[r²SCAN+rVV10] La₁₉.₈Ti₁₆.₈O₆₃.₄ glass (remark: a learned potential made the glass): dens. = 5.339 g/cc, tensile modulus = 91.0 GPa, average coordination number of the cations = 6.42, average bond length = 2.277 Å, ΔEf = -3.61 eV atom⁻¹
[r²SCAN with HSE06's shift] Hf₁₈.₆Ta₁₁.₃Zr₁.₆O₆₈.₆ glass (remark: a learned potential made the glass): calculated Tauc band gap = 4.87 eV, index of refraction at 633 nm = 2.096
[r²SCAN+rVV10] SbSeS glass (atomic ratio Sb:Se:S = 19:38:43) (remark: a learned potential made the glass): dens. = 3.835 g/cc, tensile modulus = 14.6 GPa, average bond length = 2.398 Å, ΔEf = -0.0191 eV atom⁻¹
[r²SCAN+rVV10] Sn₁₃.₃In₁₂.₉Zr₆.₃Zn₄.₄O₆₃ glass (remark: a learned potential made the glass): dens. = 6.400 g/cc, tensile modulus = 115 GPa, average coordination number of the cations = 5.70, average bond length = 2.103 Å, ΔEf = -2.09 eV atom⁻¹